Crystal & Space group & System & Functional & Remark & Result \\
\hline
arsenopyrite-type RuSbTe & - & tellurium vacancy, at the chemical potential limit most favorable to the defect & r²SCAN with HSE06 band edges & further charges may be stable & formation energy with Fermi level in mid gap 3.12 eV \\
ScB9N & R-3m & dilute Cu solute & r²SCAN & it replaces Sc; with a chemical potential of -3.3 eV for the replaced atom & heat of solution from its element 0.06 eV \\
wurtzite AlN & P63mc & O on N's site next to interstitial H & PBE0 & - & transition level above valence band (+2/0) 2.81 eV \\
Sr2BiV3O11 & P-1 & O vacancy, site 2i at 0.47 0.66 0.41, in the growth that favours it most & r²SCAN with HSE06 band edges & further charges may be stable & formation energy with Fermi level in mid gap -0.41 eV \\
CdIn₂GeAs₄ & I4̄2m & magnesium at the indium position, at the chemical potential limit most favorable to the defect & r²SCAN+rVV10 with HSE06 band edges & - & formation energy with Fermi level in mid gap 0.49 eV \\
dizinc stannate & Cmmm & chlorine at the oxygen position, on the 4g position, fractional coordinates 0.25, 0, 0 & r²SCAN with HSE06 band edges & - & transition level above valence band (+1/0) 2.47 eV; transition level below conduction band (+1/0) 0.01 eV \\
Ba₂LaAg₅S₆ & C2/m & nitrogen at the sulfur position, Wyckoff 4i, at 0.13 0 0.45 in direct coordinates & HSE06 & - & transition level above valence band (+1/-1) 0.47 eV; transition level below conduction band (+1/-1) 1.78 eV \\
ScFe6Ge4 & R-3m & (0001) surface, ending in half a plane of ScGe2 over 3 Fe & r²SCAN & - & tensile surface stress averaged over directions 1.5 N/m \\
wurtzite-stannite Cu2ZnGeS4 & Pmn21 & Ge vacancy, in the growth that favours it most & r²SCAN with HSE06 band edges & - & formation energy with Fermi level at valence band top (charge +2) 3.42 eV; formation energy with Fermi level at valence band top (charge +1) 3.59 eV; formation energy with Fermi level at valence band top (charge -1) 5.22 eV; formation energy with Fermi level at valence band top (charge -2) 5.30 eV; formation energy with Fermi level at valence band top (charge -3) 7.02 eV; formation energy with Fermi level at valence band top (charge -4) 9.20 eV \\
Mg₂Pt & I4/mcm & dilute Mo dopant & r²SCAN & it replaces Mg & heat of solution at saturation 2.22 eV; change of volume -3.8 Å³ per solute atom; solute moment 2.1 μB \\
SrCu₂GeS₄ & P3₂21 & (101̄0) surface plane, S-terminated, with Cu beneath, from the bulk band edges & HSE06 & - & electron affinity 3.08 eV \\
antiperovskite Co₃AlC & - & (111) surface plane, C-terminated, with Co₃Al beneath & r²SCAN & - & work function 5.26 eV \\